{"formula": "Si(001)-(2×1):H at an in-plane strain of +1.5%", "case": "reaction Ge (second layer) + Si (top layer) → Ge (top layer) + Si (second layer) (direct exchange between the top two layers; the two bonded atoms swap places directly, with no adatom or vacancy to help), A = 2.44 nm² per surface cell", "xc": "transition-state theory on RPBE//r2SCAN+rVV10", "remark": "not checked against measurements; a bare dimer is flat rather than buckled in some state; on this stretched face a flat dimer may be lower", "log10 of the rate constant of crossing the barrier in s⁻¹ (400 °C)": -11.5, "log10 of the rate constant of crossing the barrier in s⁻¹ (600 °C)": -5.5, "log10 of the rate constant of crossing the barrier in s⁻¹ (800 °C)": -1.7, "log10 of the rate constant of crossing the barrier in s⁻¹ (1000 °C)": 0.9}